Compound; Space group; Method; Result; expt.
triclinic K2InBiI4Br2; #1; hybrid DFT (HSE06); "crystal density 3.915 g cm⁻³; mean nearest-neighbor separation 3.088 Å; cell parameter a 8.314 Å; length of lattice vector b 8.396 Å; length of lattice vector c 8.725 Å; average distance from Br to its 4 nearest neighbors 3.261 Å"; -
tetragonal ordered BaAl0.5Ga1.5Te4; #111; hybrid DFT (HSE06); "crystal density 5.097 g cm⁻³; mean nearest-neighbor separation 2.778 Å; cell parameter a 8.593 Å; length of lattice vector c 6.758 Å; average distance from Al to its 4 nearest neighbors 2.633 Å; average distance from Ga to its 4 nearest neighbors 2.641 Å"; -
tetragonal MnFeAuAl3; #139; DFT (PBEsol); "crystal density 8.169 g cm⁻³; mean nearest-neighbor separation 2.532 Å; cell parameter a 4.123 Å; length of lattice vector c 18.59 Å; mean Au-site bond distance (CN = 12) 2.820 Å"; -
monoclinic LiCuGa2Se3S; #8; hybrid DFT (HSE06); "crystal density 4.590 g cm⁻³; mean nearest-neighbor separation 2.363 Å; cell parameter a 7.781 Å; length of lattice vector b 7.691 Å; length of lattice vector c 6.948 Å; angle between the a and c axes of the conventional cell 123.5 °"; -
cubic ordered Mg0.5Zn0.5InF3; #225; hybrid DFT (HSE06); "crystal density 5.122 g cm⁻³; mean nearest-neighbor separation 2.221 Å; cell parameter a 8.252 Å; average distance from In to its 12 nearest neighbors 2.918 Å"; -
monoclinic Sc2MoAl2Ga; #12; DFT (r2SCAN); "crystal density 4.811 g cm⁻³; mean nearest-neighbor separation 2.794 Å; cell parameter a 9.205 Å; length of lattice vector b 5.336 Å; length of lattice vector c 5.333 Å; angle between the a and c axes of the conventional cell 125.3 °"; -
ZrV2N; P4/nmm; DFT (r2SCAN); "crystal density 6.603 g cm⁻³; mean nearest-neighbor separation 2.211 Å; cell parameter a 3.205 Å; length of lattice vector c 10.14 Å; mean Zr-site bond distance (CN = 5) 2.269 Å"; -
Li2Bi2O2SSe; P4mm; r²SCAN+D3(BJ); "crystal density 7.125 g cm⁻³; mean nearest-neighbor separation 2.373 Å; cell parameter a 3.919 Å; length of lattice vector c 8.725 Å; mean Li-site bond distance (CN = 8) 2.616 Å"; -
monoclinic ordered Mg0.5Cd0.25Hg0.25Se; #6; DFT (PBEsol); "crystal density 5.005 g cm⁻³; mean nearest-neighbor separation 2.591 Å; cell parameter a 7.287 Å; length of lattice vector b 4.395 Å; length of lattice vector c 7.324 Å; angle between the a and c axes of the conventional cell 106.6 °"; -
tetragonal CaAu2Ge2; #139; DFT (r2SCAN); "crystal density 9.408 g cm⁻³; mean nearest-neighbor separation 2.694 Å; cell parameter a 4.447 Å; length of lattice vector c 10.34 Å; mean Au-site bond distance (CN = 4) 2.610 Å"; density 9.58 g/cm³ (ThCr2Si2 type, X-ray density, X-ray diffraction), a = 4.43, c = 10.23 Å (ThCr2Si2 type, X-ray diffraction)
monoclinic CsNaMgO2; #15; DFT (r2SCAN); "crystal density 4.212 g cm⁻³; mean nearest-neighbor separation 2.272 Å; cell parameter a 6.571 Å; length of lattice vector b 10.44 Å; length of lattice vector c 5.578 Å; angle between the a and c axes of the conventional cell 119.0 °"; -
monoclinic ordered In0.2Ga0.4Al0.4P0.6Sb0.4; #8; hybrid DFT (HSE06); "crystal density 4.375 g cm⁻³; mean nearest-neighbor separation 2.449 Å; cell parameter a 21.51 Å; length of lattice vector b 4.095 Å; length of lattice vector c 5.761 Å; angle between the a and c axes of the conventional cell 105.3 °"; -